Within DD-PBE0 on HSE06 geometries, the hydrogen-vacancy pair (Hᵢ–V_Si) in 4H-carborundum in P6₃mc, #186 (4H host, h site of the Si sublattice, 0 charge state, spin-3/2, near-C3v symmetry) (remark: such values missed their lab check; a state with opposed spins is lower; not HSE06's ground state; not corrected for spin contamination) is found to have a DSS of 1310 MHz and an absolute value of the rhombic ZFS parameter E (spin-spin part) of 0.00 MHz.
Within HSE06 hybrid DFT, the oxygen-tin pair (Oᵢ–Sn_Si) in low quartz (silicon(IV) oxide) (spin-1 center in the +2 charge state, symmetry close to C1) (remark: such values missed their lab check; not corrected for spin contamination; values under 150 MHz may be the supercell's) is found to have a DSS of 59592 MHz and an absolute value of the rhombic ZFS parameter E (spin-spin part) of 122 MHz.
Within DD-PBE0 on HSE06 geometries, Cl on C's site in C in Fd-3m (charge -1, spin 1, about C2v symmetry) (remark: such values missed their lab check; not corrected for spin contamination) is found to have a DSS of 3941 MHz and an absolute value of the rhombic ZFS parameter E (spin-spin part) of 649 MHz.
Within DD-PBE0 on HSE06 geometries, the boron–vacancy pair (V_Si–B_Si) in elemental silicon (Si) (charge q = -1, electron spin 1, symmetry ≈ C_3v) (remark: such values missed their lab check; not corrected for spin contamination) is found to have a DSS of 755 MHz and an absolute value of the rhombic ZFS parameter E (spin-spin part) of 0.00 MHz.
Within r2SCAN on HSE06 geometries, an interstitial carbon atom in beta-trisilicon tetranitride in P6₃/m, #176 (defect charge 0, total spin 1, approximate point group Cs) (remark: such values missed their lab check; not corrected for spin contamination; values under 150 MHz may be the supercell's) is found to have a DSS of 42732 MHz and an absolute value of the rhombic ZFS parameter E (spin-spin part) of 140 MHz.
Within DD-PBE0 on HSE06 geometries, B on Ga's site next to interstitial N in wurtzite GaN in P63mc (charge +1, spin 1, about Cs symmetry) (remark: such values missed their lab check; not corrected for spin contamination) is found to have a DSS of 15862 MHz and an absolute value of the rhombic ZFS parameter E (spin-spin part) of 242 MHz.
Within DD-PBE0 on HSE06 geometries, Zn on Al's site in alpha-Al2O3 in R-3c (charge +1, spin 1, about C3 symmetry) (remark: such values missed their lab check; not corrected for spin contamination) is found to have a DSS of -300 MHz and an absolute value of the rhombic ZFS parameter E (spin-spin part) of 0.00 MHz.